SiMe3(NMe2) adsorbed on GaAs(110), with one OH on each top Ga and one H on each top As, coverage 0.74 per nm², reacted: SiC5H16N (with H from the surface, unbound) by RPBE-D3//r2SCAN+rVV10 (remark: not checked against measurements; the surface is metastable, as it has a lower form; other products may be lower) => reactive adsorption energy from the gas (negative if exothermic) -1.46 eV
CH2 adsorbed on α-cristobalite SiO2(101) with 2.4 × 10¹⁴ OSiMe3 and 2.4 × 10¹⁴ OH per cm², coverage 0.61 per nm², reacted: C2H5 (with CH3 from the surface, on Si) by RPBE-D3//r2SCAN+rVV10 (remark: not checked against measurements; one of several forms of this termination; other products may be lower) => reactive adsorption energy from the gas (negative if exothermic) -4.27 eV
SiMe3Cl adsorbed on bare amorphous HfO2, coverage 0.84 per nm², reacted: split into SiC3H9 (on O) and Cl (on Hf), 1 Si-Cl bond opened by r2SCAN+rVV10 (remark: not checked against measurements; one small patch, and a learned potential made the glass; other products may be lower) => reactive adsorption energy from the gas (negative if exothermic) -3.01 eV
MoF6 adsorbed on bare bixbyite-structured In2O3(111), coverage 0.56 per nm², reacted: split into MoOF5 (with O from the surface, on In) and F (on In), 1 Mo-F bond opened by rev-vdW-DF2//r2SCAN+rVV10 (remark: not checked against measurements; other products may be lower) => reactive adsorption energy from the gas (negative if exothermic) -3.16 eV
hydroxylated wurtzite ZnO(0001) (5.6 bridging OH per nm²) with adsorbed F2, coverage 0.92 per nm², reacted: split into 2 × F (on Zn), 1 F-F bond opened by rev-vdW-DF2//r2SCAN+rVV10 (remark: not checked against measurements; a self-trapped state could be lower; the gap nearly closes, so it's sensitive to the cell and method; the slab has an unscreened polarization field) => reactive adsorption energy from the gas (negative if exothermic) -3.98 eV
HfCp(NMe2)3 adsorbed on bare GaN(10-10), coverage 0.55 per nm², reacted: split into HfC9H17N2 (on Ga and N) and C2H6N (on Ga), 4 Hf-C and 1 Hf-N bonds opened by r2SCAN+rVV10 (remark: not checked against measurements; other products may be lower) => reactive adsorption energy from the gas (negative if exothermic) -3.88 eV